{"formula": "Sr₆PdNi", "sg": "P-31c", "case": "Li substituting for Pd, sublattice concentration 1/4", "xc": "PBEsol", "remark": "doubtful: the moment doesn't fit the electron count, so bands are partly filled on this k-mesh", "M_tot per cell [μ_B]": 1.629, "maximum local spin moment [μ_B]": 0.126}